free-standing (100) slab of antipolar orthorhombic (Pbca) ZrO2 with 6 cation layers, indexed on a 10.1 × 5.3 × 5.1 Å cell, with 1 × (O added as a peroxide) on each face per 27 Å² cell | PBEsol on r²SCAN+rVV10 geometries (remark: not checked against measurements; the bare film is only metastable) | peroxide formation energy per added O, referenced to the clean slab and O2 (negative = exothermic): 0.128 eV